DFT results

| crystal | space group | case | method | result | measured |
|---|---|---|---|---|---|
| ordered FrNa₀.₅Li₀.₅Se | P4̄m2 | fixed Fr₂NaLiTe₂ cell | DFT-PBEsol | elastic stiffness constant C11 16.54 GPa; elastic stiffness constant C12 1.47 GPa; elastic stiffness constant C13 -0.62 GPa; elastic stiffness constant C33 -5.36 GPa; elastic stiffness constant C44 4.40 GPa | - |
| cotunnite-type CdF₂ | - | +3% (010) biaxial strain, out-of-plane dimension fixed | DFT-r2SCAN | electron band mass 0.37 m_0 | unstrained CdF2 (Fm-3m): electron mass 0.4 m_e |